Computed values

Task: estimate the DD-r²SCANH result for ScAl2N3 (Cmc21).
Answer: computed minimum direct band gap 4.948 eV